cubic GaP, vacancy-mediated Y diffusion on the Ga sublattice, path: the lowest for long-range travel, charge -3; r2SCAN (remark: not checked against measurements); diffusion barrier at -1.5% volume change under isotropic (hydrostatic) strain 2.531 eV; diffusion barrier at +1.5% volume change under isotropic (hydrostatic) strain 2.524 eV; activation energy for migration in the most favorable orientation, (001) biaxial strain of -2% 2.486 eV; activation energy for migration in the most favorable orientation, (001) biaxial strain of +2% 2.446 eV; lowest migration barrier over all orientations with uniaxial stress along [110] giving -1% strain 2.514 eV; lowest migration barrier over all orientations with uniaxial stress along [110] giving +1% strain 2.519 eV
zinc-blende InP, N hopping between interstitial positions, path: the lowest for long-range travel, charge +1; r2SCAN (remark: a change of spin could lower the barrier; a rival form or path lies close; this method missed its lab check); diffusion barrier at -1.5% volume change under isotropic (hydrostatic) strain 1.529 eV; diffusion barrier at +1.5% volume change under isotropic (hydrostatic) strain 1.559 eV; activation energy for migration in the most favorable orientation, (001) biaxial strain of -2% 1.439 eV; activation energy for migration in the most favorable orientation, (001) biaxial strain of +2% 1.508 eV; lowest migration barrier over all orientations with uniaxial stress along [110] giving -1% strain 1.539 eV; lowest migration barrier over all orientations with uniaxial stress along [110] giving +1% strain 1.540 eV
hcp Co [P63/mmc], Pd migration by the vacancy mechanism, path: the lowest for long-range travel, on Co's site, paired with a vacancy of Co; RPBE (remark: a rival form or path lies close; this method missed its lab check); diffusion barrier at -1.5% volume change under isotropic (hydrostatic) strain 0.920 eV; diffusion barrier at +1.5% volume change under isotropic (hydrostatic) strain 0.855 eV; hopping barrier for (001) biaxial strain of -2% 0.922 eV; hopping barrier for (001) biaxial strain of +2% 0.833 eV; lowest migration barrier over all orientations with uniaxial stress along [100] giving -1% strain 0.847 eV; lowest migration barrier over all orientations with uniaxial stress along [100] giving +1% strain 0.849 eV
fcc Au, C hopping between interstitial positions, path: the lowest for long-range travel; PBEsol (remark: this method missed its lab check); diffusion barrier at -1.5% volume change under isotropic (hydrostatic) strain 0.514 eV; diffusion barrier at +1.5% volume change under isotropic (hydrostatic) strain 0.532 eV; activation energy for migration in the most favorable orientation, (111) biaxial strain of -2% 0.458 eV; activation energy for migration in the most favorable orientation, (111) biaxial strain of +2% 0.404 eV; lowest migration barrier over all orientations with uniaxial stress along [100] giving -1% strain 0.518 eV; lowest migration barrier over all orientations with uniaxial stress along [100] giving +1% strain 0.522 eV
θ-Al2O3 [C2/m], Ca hopping between interstitial positions, path: the lowest for long-range travel along one line, charge +2; r2SCAN (remark: a rival form or path lies close; not checked against measurements); diffusion barrier at -1.5% volume change under isotropic (hydrostatic) strain 1.009 eV; diffusion barrier at +1.5% volume change under isotropic (hydrostatic) strain 0.878 eV; hopping barrier for (001) biaxial strain of +2% 0.582 eV; migration barrier Em, uniaxially stressed along [100] to -1% strain 1.081 eV; migration barrier Em, uniaxially stressed along [100] to +1% strain 0.807 eV
wurtzite ZnO [P6_3mc], Pd hopping between interstitial positions, path: the lowest for long-range travel within one plane, charge +1; r2SCAN (remark: a rival form or path lies close; the supercell may bias an open shell's anisotropy; not checked against measurements); diffusion barrier at -1.5% volume change under isotropic (hydrostatic) strain 0.538 eV; diffusion barrier at +1.5% volume change under isotropic (hydrostatic) strain 0.520 eV; hopping barrier for (001) biaxial strain of -2% 0.660 eV; hopping barrier for (001) biaxial strain of +2% 0.471 eV; lowest migration barrier over all orientations with uniaxial stress along [100] giving -1% strain 0.504 eV; lowest migration barrier over all orientations with uniaxial stress along [100] giving +1% strain 0.495 eV
bcc Ta, vacancy-mediated Pd diffusion on the Ta sublattice, path: the lowest for long-range travel; PBEsol (remark: this method missed its lab check); diffusion barrier at -1.5% volume change under isotropic (hydrostatic) strain 1.446 eV; diffusion barrier at +1.5% volume change under isotropic (hydrostatic) strain 1.377 eV; activation energy for migration in the most favorable orientation, (110) biaxial strain of -2% 1.387 eV; activation energy for migration in the most favorable orientation, (110) biaxial strain of +2% 1.297 eV; lowest migration barrier over all orientations with uniaxial stress along [100] giving -1% strain 1.422 eV; lowest migration barrier over all orientations with uniaxial stress along [100] giving +1% strain 1.414 eV
MgO [Fm-3m], Cr migration by the interstitial mechanism, path: the lowest for long-range travel, charge +1; r2SCAN (remark: the supercell may bias an open shell's anisotropy; not checked against measurements); diffusion barrier at -1.5% volume change under isotropic (hydrostatic) strain 0.443 eV; diffusion barrier at +1.5% volume change under isotropic (hydrostatic) strain 0.429 eV; activation energy for migration in the most favorable orientation, (001) biaxial strain of -2% 0.359 eV; activation energy for migration in the most favorable orientation, (001) biaxial strain of +2% 0.262 eV; lowest migration barrier over all orientations with uniaxial stress along [110] giving -1% strain 0.407 eV; lowest migration barrier over all orientations with uniaxial stress along [110] giving +1% strain 0.359 eV
zinc-blende ZnS [F-43m], Ga hopping between interstitial positions, path: the lowest for long-range travel, charge +3; r2SCAN (remark: a rival form or path lies close; not checked against measurements); diffusion barrier at -1.5% volume change under isotropic (hydrostatic) strain 2.070 eV; diffusion barrier at +1.5% volume change under isotropic (hydrostatic) strain 2.027 eV; activation energy for migration in the most favorable orientation, (001) biaxial strain of -2% 1.956 eV; activation energy for migration in the most favorable orientation, (001) biaxial strain of +2% 1.833 eV; lowest migration barrier over all orientations with uniaxial stress along [110] giving -1% strain 2.017 eV; lowest migration barrier over all orientations with uniaxial stress along [110] giving +1% strain 2.006 eV